DFT results

Ir3Zr3Hf2N [Cmcm, no. 63]; r2SCAN; formation energy per atom -1.12 eV atom⁻¹
InKCl3 [P312, no. 149]; r2SCAN; formation energy per atom -1.66 eV atom⁻¹